Simulation summary

With r²SCAN, we obtain for W_Ta substitutional defect in amorphous Ir45Ta55 (average over sites) (remark: not checked against measurements; a learned potential made the glass; only 2 sites gave a value) a formation energy of the substitutional atom, bulk W and Ta references of 0.35 eV.
Calculations on Al in place of one Ti atom 2.2 Å below the Ti(0001) surface with RPBE on rescaled rev-vdW-DF2 geometries (remark: the same calculation in rev-vdW-DF2 missed its lab check on pure metals; magnetic, but relaxed without spin) yield a ΔE_sub (Al from Al(s), Ti to Ti(s)) of -0.81 eV and a segregation energy ΔE_seg referenced to a like site 4.5 Å beneath the surface (negative values favour this site) of 0.15 eV.
With rev-vdW-DF2, we obtain for the Hf_Mo defect 5.0 Å beneath the Si-terminated surface of tetragonal MoSi2(112) (remark: this method missed its lab check on pure metals) a ΔE_sub (Hf from Hf(s), Mo to Mo(s)) of 1.06 eV.
With r²SCAN+rVV10 on rescaled rev-vdW-DF2 geometries, we obtain for the Hf_Cu defect 2.5 Å below the Cu(110) surface (remark: the same calculation in rev-vdW-DF2 missed its lab check on pure metals) a ΔE_sub (Hf from Hf(s), Cu to Cu(s)) of 0.14 eV and a segregation energy ΔE_seg referenced to a like site 3.7 Å beneath the surface (negative values favour this site) of -0.33 eV.
With rev-vdW-DF2, we obtain for a substitutional P atom in the top layer of Pd(111) (remark: this method missed its lab check on pure metals) an E_subst for P replacing Pd, with μ(P) = E(PH3, gas) − (3/2)E(H2, gas) and μ(Pd) = E(solid Pd) per atom of -1.98 eV and a segregation energy ΔE_seg referenced to a like site 4.5 Å beneath the surface (negative values favour this site) of -0.70 eV.
Calculations on substitutional As at the Si site 0.4 Å below the Sc-terminated ScSi(010) surface (axes c < a < b) with r²SCAN+rVV10 on rescaled rev-vdW-DF2 geometries (remark: the same calculation in rev-vdW-DF2 missed its lab check on pure metals) yield an E_subst for As replacing Si, with μ(As) = E(AsH3, gas) − (3/2)E(H2, gas) and μ(Si) = E(solid Si) per atom of -1.18 eV and a segregation energy ΔE_seg referenced to a like site 5.4 Å beneath the surface (negative values favour this site) of -0.14 eV.
With BEEF-vdW on rescaled rev-vdW-DF2 geometries, we obtain for Zn in place of one Al atom 2.1 Å below the Al/Ni-terminated NiAl(110) surface (remark: the same calculation in rev-vdW-DF2 missed its lab check on pure metals) a ΔE_sub (Zn from Zn(s), Al to Al(s)) of 0.89 eV and a segregation energy ΔE_seg referenced to a like site 4.2 Å beneath the surface (negative values favour this site) of 0.10 eV.
Calculations on the TiSi(210) slab with one N atom substituted at the Ti site 0.4 Å below its Si/Ti-terminated surface (axes b < c < a, N relaxes off the site) with r²SCAN+rVV10 on rescaled rev-vdW-DF2 geometries (remark: the same calculation in rev-vdW-DF2 missed its lab check on pure metals) yield an E_subst for N replacing Ti, with μ(N) = E(NH3, gas) − (3/2)E(H2, gas) and μ(Ti) = E(solid Ti) per atom of 3.05 eV and a segregation energy ΔE_seg referenced to a like site 5.1 Å beneath the surface (negative values favour this site) of -1.14 eV.
With rev-vdW-DF2, we obtain for B in place of one Zr atom 4.6 Å below the Si-terminated ZrSi2(021) surface (axes c < a < b, B relaxes off the site) (remark: this method missed its lab check on pure metals; a host atom moved far off its site; metastable, as the impurity lies lower away from the site) an E_subst for B replacing Zr, with μ(B) = E(BH3, gas) − (3/2)E(H2, gas) and μ(Zr) = E(solid Zr) per atom of 4.46 eV.
Calculations on the H_W defect 2.2 Å below the W(110) surface (H sits at the side of the vacancy, whose formation is included) with rev-vdW-DF2 (remark: this method missed its lab check on pure metals) yield a substitution energy (H taken from gaseous ½ H2, W returned to solid W) of 2.89 eV and a segregation energy ΔE_seg referenced to a like site 4.4 Å beneath the surface (negative values favour this site) of -0.12 eV.
With BEEF-vdW on rescaled rev-vdW-DF2 geometries, we obtain for N in place of one Ta atom 0.8 Å below the Si-terminated TaSi2(10-12) surface (N relaxes off the site) (remark: the same calculation in rev-vdW-DF2 missed its lab check on pure metals; a host atom moved far off its site; metastable, as a structure with a displaced host atom lies lower) an E_subst for N replacing Ta, with μ(N) = E(NH3, gas) − (3/2)E(H2, gas) and μ(Ta) = E(solid Ta) per atom of 3.10 eV and a segregation energy ΔE_seg referenced to a like site 4.2 Å beneath the surface (negative values favour this site) of -2.06 eV.
With r²SCAN+rVV10 on rescaled rev-vdW-DF2 geometries, we obtain for S in place of one Rh atom in the top plane of the stepped Rh(211) surface (remark: the same calculation in rev-vdW-DF2 missed its lab check on pure metals; the slab may have a lower magnetic state) a formation energy of substitutional S on the Rh site relative to H2S(g) − H2(g) and Rh(s) of -1.98 eV.
With BEEF-vdW on rescaled rev-vdW-DF2 geometries, we obtain for the Al3Sc(111) slab with one Cu atom substituted at the Sc site 4.9 Å below its Al/Sc-terminated surface (remark: the same calculation in rev-vdW-DF2 missed its lab check on pure metals) a ΔE_sub (Cu from Cu(s), Sc to Sc(s)) of 2.48 eV.
With RPBE on rescaled rev-vdW-DF2 geometries, we obtain for the C_W defect 3.1 Å beneath the Si-terminated surface of tetragonal WSi2(112) (off-site relaxation of C) (remark: the same calculation in rev-vdW-DF2 missed its lab check on pure metals; a host atom moved far off its site; metastable, as a structure with a displaced host atom lies lower) a substitution energy E_subst with CH4 gas minus 2 H2 as the C source and solid W as the W sink of 5.71 eV.
With RPBE on rescaled rev-vdW-DF2 geometries, we obtain for Mg in place of one Ir atom 2.2 Å below the stepped Ir(211) surface (remark: the same calculation in rev-vdW-DF2 missed its lab check on pure metals) a ΔE_sub (Mg from Mg(s), Ir to Ir(s)) of -1.03 eV and a segregation energy ΔE_seg referenced to a like site 4.6 Å beneath the surface (negative values favour this site) of -0.54 eV.
With r²SCAN, we obtain for Ru_Zr substitutional defect in amorphous Zr41Si11N48 (average over sites) (remark: not checked against measurements; a learned potential made the glass) a formation energy of the substitutional atom, bulk Ru and Zr references of 3.98 eV.